rev-vdW-DF2//r2SCAN+rVV10 run on model native oxide of W: a-WO3, 4.1 OH nm⁻², reaction [C4H9S]* + MoO2Cl2 → Cl* + [C4H9S]MoO2Cl at a full inhibitor layer of butanethiol (bound by BuSH + OH* → C4H9S* + H2O; 4.1 per nm²), less one molecule per cell,, 1.46 nm² cell (remark: not checked against measurements; in the adsorbed product the ligand only bridges to the surface; one patch of a glass that a learned potential made; other bonds change too) finished: ΔE_rxn (separated reactants → adsorbed products) = 0.10 eV
RPBE//rev-vdW-DF2 run on SiH_ads → H_ads + Si_ads on the (110) surface of molybdenum (remark: not checked against measurements) finished: reaction energy E_rxn, non-interacting separate adsorbates = -0.27 eV